Simulation summary

1. K2HfF6 [P-62m]: rSCAN (remark: doubtful) directionally averaged hole effective mass (harmonic mean) 7.955 m0